Calculated properties

Compound; System; Theory; Remark; Result
reaction Ir(hfac)(CO)2* → Ir(hfac)(CO)* + CO* on Ir(111) precovered with 4.3 C2H5 per nm²; 1.61 nm² cell, hfac: hexafluoroacetylacetonate; harmonic transition-state theory on optB88-vdW//rev-vdW-DF2; "the same calculation in rev-vdW-DF2 missed its lab check on clean surfaces' barriers; may be too fast, as any rise to the separated fragments isn't counted"; "log10(kf/s⁻¹) at 200 °C 10.1; log10(kf/s⁻¹) at 300 °C 10.6; log10(kf/s⁻¹) at 400 °C 11.0"
(chd)Rh* -> (cyclo[CH2CHCHCHCHCH])Rh* + H* on rhodium(100); chd: 1,3-cyclohexadiene; harmonic transition-state theory on RPBE//rev-vdW-DF2; -; "log10(kf/s⁻¹) at 200 °C 6.2; log10(kf/s⁻¹) at 300 °C 7.4; log10(kf/s⁻¹) at 400 °C 8.3"
the reaction HCOOH* → CHOH* + O* on Mo(321) precovered with 3.0 (CH3)3CN per nm²; 1.67 nm² cell; harmonic transition-state theory on RPBE//rev-vdW-DF2; "the layer rearranges into a lower form than its reference; the layer has a lower arrangement that the search missed; counts from the reactant's rearranged layer; the search may have missed a lower arrangement of the layer"; "log10(kf/s⁻¹) at 200 °C 5.8; log10(kf/s⁻¹) at 300 °C 7.1; log10(kf/s⁻¹) at 400 °C 8.1; log₁₀(k_−1/s⁻¹), reverse step, per site with θ = 1 for each reacting adsorbate, T = 300 °C -4.9"